1. gas-phase dissociative ionization e⁻ + dmap → (CH3)2NCH2CHCH3 + O⁺ + 2 e⁻, parent molecule: 1-dimethylamino-2-propoxyl radical: ωB97M-V//ωB97X-D3(BJ) (remark: not checked against measurements; unsure, as CCSD(T) disagrees) Eth (thermochemical, 0 K) 17.86 eV
2. gas-phase dissociative ionization e⁻ + CoCl2(PMe3) → CoCl2 + PMe3⁺ + 2 e⁻: ωB97M-V//ωB97X-D3(BJ) (remark: not checked against measurements) Eth (thermochemical, 0 K) 9.08 eV